Calculated properties

Within ωB97M-V//ωB97X-D3(BJ), gaseous SiCl3(acac) (name: (acetylacetonato)trichlorosilane) (remark: not checked against measurements) is found to have a first vertical ionization energy of 9.86 eV, a first adiabatic ionization energy (cation fragmented but still loosely held together) of 8.80 eV, an EA_v of 0.99 eV, an adiabatic electron affinity (EA_a) of 1.58 eV and a vertical photodetachment energy of the anion of 2.04 eV.

Within PBE0-D3(BJ)//ωB97X-D3(BJ), gaseous Zr(SiH3)Cl3 (name: trichloro(silyl)zirconium) (remark: not checked against measurements) is found to have a first vertical ionization energy of 9.46 eV, an IE_ad of 8.79 eV, an EA_v of 1.39 eV, an adiabatic electron affinity (EA_a) of 1.80 eV and a vertical photodetachment energy of the anion of 2.19 eV.

gaseous InH(OH2) (name: aquahydridoindium) was studied in r2SCAN-D4//ωB97X-D3(BJ) (remark: not checked against measurements), where its first vertical ionization energy equals 7.53 eV, its IE_ad equals 7.08 eV, its adiabatic EA with the anion optimized to a complex of weakly interacting fragments equals 0.59 eV and its anion VDE (anion is a weakly bound complex of fragments) equals 0.84 eV.

gaseous BFCl (name: chlorofluoroboron) was studied in CCSD(T)//ωB97X-D3(BJ) (remark: not checked against measurements), where its first vertical ionization energy equals 9.47 eV, its EA_v equals 0.79 eV, its adiabatic electron affinity (EA_a) equals 1.42 eV and its vertical photodetachment energy of the anion equals 2.37 eV.

gaseous GeF2Br (name: bromodifluorogermyl radical) was studied in B2GP-PLYP-D3(BJ)//ωB97X-D3(BJ) (remark: not checked against measurements), where its first vertical ionization energy equals 10.31 eV, its IE_ad equals 9.14 eV, its EA_v equals 2.94 eV, its adiabatic electron affinity (EA_a) equals 3.78 eV and its vertical photodetachment energy of the anion equals 4.36 eV.

Within B2GP-PLYP-D3(BJ)//ωB97X-D3(BJ), gaseous CoCl(CO)2 (name: dicarbonylchlorocobalt) (remark: not checked against measurements) is found to have a first vertical ionization energy of 9.44 eV, an IE_ad of 8.99 eV, an EA_v of 0.80 eV, an adiabatic electron affinity (EA_a) of 1.46 eV and a vertical photodetachment energy of the anion of 1.63 eV.

gaseous CdMe2 (name: dimethylcadmium) was studied in PBE0-D3(BJ)//ωB97X-D3(BJ), where its first vertical ionization energy equals 8.87 eV.

Within r2SCAN-D4//ωB97X-D3(BJ), gaseous Zr(MeCp)2Me(OMe) (name: methoxo(methyl)bis(methylcyclopentadienyl)zirconium) (remark: not checked against measurements) is found to have a first vertical ionization energy of 7.36 eV and an IE_ad of 7.19 eV.